Computed values

1. CdCoF6 (R-3): r2SCAN+U average QTAIM charge of Cd 1.59 e, average QTAIM charge of Co 2.02 e, average QTAIM charge of F -0.60 e
2. Sc2MnPd9 (P4/mmm): r²SCAN average QTAIM charge of Sc 1.66 e, average QTAIM charge of Mn 0.96 e, average QTAIM charge of Pd -0.48 e
3. Br2Cl4K2S (I4/m, #87): r2SCAN+rVV10 electron effective mass in the ab plane 0.63 m_0, effective electron mass in the c direction 0.38 m_0
4. Au2KO4 (I41/a, #88): r²SCAN magnetic moment at the Au site 0.12 μ_B, magnetic moment at the O site 0.17 μ_B
5. Ga5PtSc3 (P-62m, #189): r²SCAN elastic tensor component C11 192 GPa, elastic tensor component C12 56.2 GPa, elastic tensor component C13 75.5 GPa, elastic tensor component C33 196 GPa, elastic tensor component C44 90.3 GPa
6. Ca2Ge2Pd3 (Pmma, #51): r²SCAN reflectance at 450 nm 46 %, reflectance at 550 nm 56 %, reflectance at 633 nm 64 %, reflectance at 650 nm 64 %
7. AsS2Sc3 (Immm, #71): HSE calculated VBM–CBM gap 0.0 eV
8. monoclinic lead(II) phosphate (C2/c, #15): r2SCAN + SOC spin splitting of the valence band 0.00 meV, linear spin-splitting coefficient for holes 0.00 eV Å, spin splitting of the conduction band 0.00 meV, linear spin-splitting coefficient of the conduction band 0.00 eV Å